amorphous In-Ga-Zn oxide (In:Ga:Zn = 1:4:1), O atom (bonded to 1 In, 1 Ga and 1 Zn; 3.39 Å from the defect) at interstitial H (charge -1; as a hydroxyl; nearest metals Ga at 2.4 Å, Ga at 2.4 Å, Ga at 2.5 Å, In at 2.6 Å and Ga at 2.8 Å) / HSE06 on r2SCAN geometries (remark: such values missed their lab check; a learned potential made the glass; metals trap two of the electrons, and in HSE06 such forms are almost never as stable as charge +1; includes a lasting rearrangement of the glass) / quadrupole coupling C_Q of ¹⁷O: -4.88 MHz
amorphous Ga-Zn-O with Ga:Zn = 1:2, O atom (bonded to 1 Ga and 2 Zn; to 1 Ga and 3 Zn without the defect; 3.71 Å from the defect) at an O vacancy (charge +2; the missing O was bonded to 3 Zn; nearest metals Zn at 1.8 Å, Zn at 1.9 Å, Ga at 3.0 Å, Ga at 3.1 Å and Ga at 3.2 Å) / DFT-r2SCAN (remark: not checked against measurements; a learned potential made the glass; includes a lasting rearrangement of the glass; without the cell's charged background, about 0.2 eV higher per unit of positive charge; with the core hole its sign may differ) / initial-state O 1s binding-energy shift (relative to its element's mean in the defect-free film): -0.05 eV / initial-state O 1s binding-energy shift (relative to the same atom without the defect): -0.24 eV
aluminum nitride, Hf–N defect pair (Hf(Al)–N(i)), charge 0, Cs symmetry, local vibrational mode: the only one / DFT-r2SCAN / isotope shift of the harmonic wavenumber (¹⁵N in place of ¹⁴N at the defect's N): -16.8 cm-1 / isotope shift of the harmonic wavenumber (¹⁵N in place of ¹⁴N at an N 1.49 Å from the defect's N): -16.0 cm-1
amorphous mixed oxide of indium, gallium and zinc in the atomic proportions 1:3:6, Ga atom (bonded to 4 O; 3.87 Å from the defect) at an O vacancy holding one H (charge -1; as H on metal; the missing O was bonded to 1 Ga and 2 Zn; nearest metals Ga at 1.8 Å, Zn at 1.9 Å, Zn at 2.5 Å, Ga at 2.9 Å and Zn at 3.4 Å) / LAK on r2SCAN geometries (remark: such values missed their lab check; a learned potential made the glass; it may ionize in a larger cell; metals trap two of the electrons, and in HSE06 such forms are almost never as stable as charge +1; the sign means little, as η is near 1) / quadrupole coupling C_Q of ⁷¹Ga: -14.9 MHz
cubic carbon (Fd-3m), Al–Mg defect pair (Al(C)–Mg(C)), charge +1, spin 1, about C3v symmetry, nucleus: Mg with 6 C at 1.99 to 2.25 Å and 1 Al at 2.12 Å, part of the defect, 1.99 Å from the atom with the most spin / DFT-HSE06 / quadrupole coupling eQVzz/h of ²⁵Mg: -11.1 MHz / field-gradient asymmetry η: 0.00 / net spin on the atom (in its Voronoi cell): 0.100 electrons / net s spin on the atom (in its PAW sphere): -0.011 electrons / net p spin on the atom (in its PAW sphere): 0.040 electrons / net d spin on the atom (in its PAW sphere): 0.037 electrons
monoclinic hafnium oxide (P21/c), Ca–S defect pair (Ca(Hf)–S(O)), charge 0, on the O site with 3 Hf at 2.04 to 2.14 Å, atom: S with 1 O at 1.70 Å, 3 Hf at 2.51 to 2.69 Å and 1 Ca at 2.67 Å, part of the defect / PBEsol ΔSCF on r2SCAN geometries (remark: such values missed their lab check, which had only other elements) / core-level S 2p binding-energy shift (relative to S on O's site at charge 0): 2.40 eV
additional calcium atom in the amorphous InGaZnO4 matrix, +2 charge state, average over supercells / r2SCAN+rVV10 on r2SCAN geometries (remark: not checked against measurements; a learned potential made the glass; a lower path may be missing) / barrier to migrate 10 Å from its lowest site: 2.70 eV
SiO2 (amorphous, surface OH: 4.1 nm⁻²), band of the Si-O stretch of O bonded to Hf and Si (mixed with the Hf-O stretch of O bonded to Hf and Si; motion of the slab's own bonds; one mode per cell) at the reacting site before the step O-H* + O-HfBr3* → (O)2HfBr2* + HBr (earlier: HfBr4 binds at O-H and loses Br as HBr), 1.5 nm² surface cell / rev-vdW-DF2 (remark: one small patch, and a learned potential made the glass) / mean length of the stretching bonds: 1.601 Å
amorphous In-Ga-Zn oxide (In:Ga:Zn = 1:1:4), O atom (of a hydroxyl; neighbours Ga at 1.92 Å (which has 4 O), Zn at 2.11 Å (5 O), Zn at 2.19 Å (4 O); H at 0.987 Å; 0.99 Å from the defect) at interstitial H (charge -1; as a hydroxyl; nearest metals Ga at 2.5 Å, Zn at 2.6 Å, Zn at 2.6 Å, Zn at 2.9 Å and Ga at 2.9 Å) / DFT-r2SCAN (remark: such values missed their lab check; a learned potential made the glass; it may ionize in a larger cell; metals trap two of the electrons, and in HSE06 such forms are almost never as stable as charge +1) / quadrupole coupling C_Q of ¹⁷O: -5.10 MHz / field-gradient asymmetry η: 0.74
zircon-type ZrSiO4, Y–Y defect pair (Y(Zr)–Y(Zr)), minimum-energy configuration at every charge state / DD-r2SCAN (remark: the supercell may bias an open shell's anisotropy; not checked against measurements) / lowest principal value of the elastic dipole (positive if it expands the crystal) (charge -1, Fermi level at the valence band top): 23.5 eV / middle principal value of the elastic dipole (positive if it expands the crystal) (charge -1, Fermi level at the valence band top): 26.5 eV / highest principal value of the elastic dipole (positive if it expands the crystal) (charge -1, Fermi level at the valence band top): 27.9 eV
breaking of the Ti-O bond in a cluster model of TiO2, Ti(OH)3-OTi(OH)3, on reaction with HF in the aqueous phase, 4 additional explicit waters, etchant concentration 1 mol/L, via initial coordination of the entering group to the metal / r2SCAN-D4/SMD//B3LYP-D4 (remark: this method missed its lab check; the change with temperature is unreliable; the metal has fewer neighbors than in many solids, so may react far more easily than its film; the metal may hold too few waters; ωB97M-V's barriers on metals are below measured ones; forms with a further bridge, which can be much lower, were left out) / log10 of the Eyring rate per bond in s⁻¹ (80 °C, 1 mol/L of etchant): 5.5
monoclinic ZrO2(010) between TiN(001) electrodes with 5.5 more O per nm², O atom (bonded to 1 Al at 1.71 Å and 2 Zr at 1.99 to 2.74 Å; bonded to the added Al; 2.1 Å into the monoclinic ZrO2(010) from the electrode's outer plane) at Al on Ti's site (1.0 Å outside the electrode's outer plane) in a stack / PBEsol ΔSCF on r2SCAN geometries (remark: atoms' shifts narrowly missed their lab check; one small model of the interface; atoms move off their sites) / core-level O 1s binding-energy shift (relative to the same atom without the defect): 0.46 eV / initial-state part of the O 1s shift (relative to the same atom without the defect): -0.31 eV / final-state (screening) part of the O 1s shift (relative to the same atom without the defect): 0.77 eV
clean GaAs(110), Cl atom (in Cl3Ti; bonded to Ti; one of 3 alike) of the adsorbed product of the step TiCl4 → TiCl3* + Cl*, adsorbate coverage of 0.74 per nm² / HSE06 ΔSCF on r2SCAN+rVV10 geometries (remark: its lab check passed, but had no case like this; the product may have lower forms; less sure, as electrons probably drifted into a level that the hole pulls down) / core-level Cl 2p3/2 binding energy (from the vacuum level of the adsorbate-free surface, calibrated to one measured line): 204.46 eV
rhombohedral indium gallium zinc oxide (R3m), Zn-site Mn, orientationally averaged, ordered configuration, +3 charge state with 2 unpaired electrons, without scattering by free carriers / PBEsol (partly with r2SCAN force constants) + T-matrix and Boltzmann transport (remark: the same calculation in r2SCAN missed its lab check on dopants that give free carriers; the defect's scattering is probably a little low; leaves out scattering by the defect's spin or reorientation; the real, disordered material conducts heat much less well) / threshold defect concentration (lowering the lattice thermal conductivity at 300 K by 10%): 1.7e+19 cm⁻³ / threshold defect concentration (lowering the lattice thermal conductivity at 300 K by 50%): 4e+20 cm⁻³
gaseous SiMe2(SH), name: dimethyl(sulfanyl)silicon / binary-encounter-Bethe (BEB) theory on G0W0 levels//ωB97X-D3(BJ) (remark: not checked against measurements) / electron-impact ionization rate coefficient (Maxwellian electrons, kT = 2 eV): 6.9e-16 m³/s / electron-impact ionization rate coefficient (Maxwellian electrons, kT = 3 eV): 4.4e-15 m³/s / electron-impact ionization rate coefficient (Maxwellian electrons, kT = 5 eV): 2.5e-14 m³/s / electron-impact ionization rate coefficient (Maxwellian electrons, kT = 10 eV): 1.1e-13 m³/s
CH3Br on aluminum-terminated D0₂₃-structured ZrAl3(110) / optB88-vdW//rev-vdW-DF2 (remark: the same calculation in rev-vdW-DF2 missed its lab check on binding energies) / harmonic free energy of adsorption at 10 Pa (200 °C): 0.60 eV / harmonic free energy of adsorption at 10 Pa (300 °C): 0.81 eV / harmonic free energy of adsorption at 10 Pa (400 °C): 1.01 eV